Calculated properties

| formula | space group | system | functional | remark | average Fermi velocity [×10⁵ m/s] |
|---|---|---|---|---|---|
| cubic Sc<sub>4</sub>Ru<sub>7</sub>Ge<sub>6</sub> | Im-3m, #229 | at the r2SCAN equilibrium geometry | HSE06 hybrid DFT | - | 3.26 |
| 1T'-TaTe2 | C2/m | r2SCAN structure, axes b < c < a | DFT (PBEsol) | without dispersion, so weakly bound layers or chains may lie too far apart | 3.86 |
| Ir₂ZnB₂ | #139 | r²SCAN geometry | HSE06 hybrid DFT | - | 7.39 |
| Pd7Ga3 | C2/m | r2SCAN structure, axes b < c < a | DFT (PBEsol) | - | 5.30 |
| SrZn5 | P6/mmm | r2SCAN structure | LAK | - | 9.23 |
| cubic ScAu<sub>2</sub>In | Fm-3m, #225 | at the r2SCAN equilibrium geometry | DFT (PBEsol) | - | 8.08 |
| tetragonal BaZn<sub>2</sub>Si<sub>2</sub> | I4/mmm, #139 | at the r2SCAN equilibrium geometry | DFT (PBEsol) | - | 8.27 |
| orthorhombic AuGa | Pnma, #62 | r2SCAN-optimized geometry with lattice parameters b < a < c | HSE06 hybrid DFT | - | 12.3 |
| Ti2CS | P63/mmc | r2SCAN structure | r2SCAN meta-GGA | - | 4.41 |
| LuNiPb | P-62m | r2SCAN structure | HSE06 hybrid DFT | - | 6.27 |
| Chevrel phase LuMo<sub>6</sub>S<sub>8</sub> | - | at the r2SCAN equilibrium geometry | DFT (PBEsol) | - | 2.14 |
| hcp Na | - | at the r2SCAN equilibrium geometry | LAK | - | 11.2 |